r²SCAN ΔSCF predicts that a Ga atom (neighbours O at 1.87, 1.92, 2.13 and 2.18 Å; H at 1.55 Å; nearest metal Ga at 2.87 Å; 1.55 Å from the defect) at an O vacancy holding one H (charge +1; as H on metal; the missing O was bonded to 2 In and 1 Ga; nearest metals Ga at 1.9 Å, In at 2.7 Å, Ga at 3.0 Å, Ga at 3.2 Å and In at 3.2 Å) in amorphous indium-gallium oxide (1:2 In:Ga) (remark: not checked against measurements; a learned potential made the glass; without the cell's charged background, about 0.2 eV higher per unit of positive charge) has a core-electron binding energy shift ΔCEBE of Ga 2p from the Ga mean in the defect-free film of 0.09 eV.

HSE06 ΔSCF on r²SCAN geometries gives a Ga atom (neighbours O at 1.80, 1.82 and 1.86 Å; H at 1.69 Å; nearest metal Ga at 3.15 Å; 1.69 Å from the defect) at an O vacancy with one H 3.2 Å away (charge -1; as H on metal; the missing O was bonded to 3 In and 1 Ga; the metals nearest to the vacant site are Zn at 1.4 Å, In at 1.8 Å, In at 2.3 Å, Ga at 3.0 Å and Ga at 3.5 Å) in a-InGaZnO4 at a low density of 5.53 g/cm³ (remark: not checked against measurements; a learned potential made the glass; metals trap two of the electrons, and in HSE06 such forms are almost never as stable as charge +1; includes a lasting rearrangement of the glass; without the cell's charged background, about 0.2 eV higher per unit of positive charge) a core-electron binding energy shift ΔCEBE of Ga 2p from the Ga mean in the defect-free film of 0.07 eV.